Simulation summary

At the DFT-PBE level, the (1 1 0) PdHf2 surface (No. 139) (4.6 Å film) (remark: doubtful: it includes the strain energy of another functional's geometry) shows a γ_surf of 1.9 J/m².

According to DFT-PBE, the (10-10) ZnMgO2 surface (No. 166) (3.5 Å film) has a γ_surf of 1.4 J/m².

At the DFT-PBEsol level, substitutional O on the N site (O_N) in rock-salt zirconium(III) nitride (No. 225) (1 in 16) shows an a of 4.554 Å, an average of the 6 shortest interatomic distances from the doping site of 2.359 Å and a relative change in volume per atom of 0.120 %.

At the PET-OMat-S (machine-learned potential) level, the (0 1 0) AgAu3 surface (No. 12) (7.2 Å film) shows a γ_surf of 0.9 J/m².

According to SevenNet-l3i5 (machine-learned potential), NbTaY2O8 (No. 5) has a volume per atom of 13 A^3/atom.

At the PET-OMAD-S (machine-learned potential) level, SnMg2SiN4 (No. 7) shows a B0 of 145 GPa.

At the DFT (r2SCAN) level, the (110) surface of PdNiGeSi (Pmm2) (7.0 Å film) shows an E_vac − EF of 4.8 eV.

According to r2SCAN+D3(BJ)-ATM, the (100) surface of Sc3RuC4 (Immm) (4.9 Å film) (remark: doubtful: it includes the strain energy of another functional's geometry) has a γ_surf of 2.6 J/m².

According to revTPSS, a neutral H interstitial (H_i) in rock-salt scandium(III) nitride (No. 225) (32-atom cell) has a DOS within ~0.4 eV of EF of 0.066 states/eV per atom.

At the MS2 level, SnHfSi2O8 (No. 1) (remark: doubtful: it includes the strain energy of another functional's geometry) shows an energy relative to the composition-weighted average of SnSiO4 and HfSiO4 in their C2 forms of 10.18 meV/atom.

According to WC, the (1 0 0) SnMnGe surface (No. 129) (8.6 Å film) (remark: not the ground state) has a net magnetic moment μ of 0.9 μB per atom.

According to SevenNet-0 (machine-learned potential), MgSn2Pb2Se3Te2 (Cm) has an ω_max(Γ) of the simulation cell of 206.2 1/cm.

According to MACE-MPA-0 (machine-learned potential), the (100) surface of Co2HfSi2 (I4/mmm) (5.6 Å film) has a γ_surf of 2.4 J/m².

At the DFT-PBEsol level, a neutral O vacancy (site 4 of 4) in HfVO4 (P21) (24-atom cell) shows a cell spin magnetic moment of 6 μB and a largest atomic spin magnetic moment of 1.204 μB.

At the rev-vdW-DF2 level, substitutional As on the Se site (As_Se) in Mo2SeTe3 (No. 187) (1 in 6) shows a substitution energy of 1.1 eV.

According to DFT (LDA), Zn2MgCdO4 (No. 38) has a mh* (harmonic average over directions) of 0.533 m_0, an ω_max(Γ) of the simulation cell of 606.8 1/cm and an energy relative to the composition-weighted average of CdZn3O4 and CdMg3O4 in their Amm2 forms of -4.984 meV/atom.

At the HSE03 level, the (11-20) surface of LaAuO2 (R-3m) (5.8 Å film) shows a conduction band minimum below the vacuum level of 1.7 eV.

At the DFT-PBE level, substitutional Sn on the Ga site (Sn_Ga) (4-fold site) in Ga3Rb (No. 22) (1 in 18) shows an a of 9.201 Å, a unit-cell edge length c of 15.46 Å and an average of the 4 shortest interatomic distances from the doping site of 2.732 Å.

At the DFT-PBE level, a neutral Nb antisite on the Ta site (Nb_Ta) (3-fold site) in NbTa2N3 (No. 26) (24-atom cell) shows a DOS within ~0.4 eV of EF of 0.128 states/eV per atom.

At the revPBE+D3(BJ) level, Cu2SeTe (Pmm2) shows a DOS within ~0.2 eV of EF of 0.444 states/eV per atom and a mean Fermi velocity ⟨vF⟩ of 5.255 10⁵ m/s.

According to DFT-PBE, VWNb2O8 (No. 10) (remark: doubtful: the cell's symmetry or starting geometry may have kept it from a lower structure) has a DOS within ~0.4 eV of EF of 0.469 states/eV per atom, a spin polarization near the Fermi level of 28.43 % and a largest atomic spin magnetic moment of 1.355 μB.

At the PET-MAD-S 1.6 (machine-learned potential) level, the (0 0 1) thorium digermanide surface (No. 63) (6.0 Å film) shows a γ_surf of 1.1 J/m².

At the DFT-PBE level, the (11-20) AlScN2 surface (No. 156) (5.0 Å film) shows an average nearest-neighbor distance of 1.901 Å, a z_max − z_min of the slab's atomic positions of 3.484 Å and a shortest interatomic distance d_min of 1.820 Å.

At the DFT-PBEsol level, the (11-20) surface of CoSe (P63/mmc) (3.5 Å film) shows an average nearest-neighbor distance of 2.301 Å, a z_max − z_min of the slab's atomic positions of 2.284 Å and a shortest interatomic distance d_min of 2.301 Å.